First-principles data

[PET-OMat-S (machine-learned potential)] zinc-blende Si0.5Ge0.5: energy difference ΔE with respect to the I-4m2 phase = -323.6 meV/atom
[PET-OMAD-S (machine-learned potential)] zinc-blende Sn0.5Ge0.5: energy difference ΔE with respect to the I-4m2 phase = -73.82 meV/atom
[GGA-PBEsol] ordered Hf0.5Zr0.5O2 (Cmmm, No. 65): energy difference ΔE with respect to the I-4m2 phase = 21.46 meV/atom
[LAK] ordered Si0.5Sn0.5 (P63mc, No. 186): energy difference ΔE with respect to the I-4m2 phase = -495.8 meV/atom
[GGA-PBEsol] SiPb (P63/mmc, No. 194) (remark: doubtful: it includes the strain energy of another functional's geometry): energy difference ΔE with respect to the I-4m2 phase = 26.98 meV/atom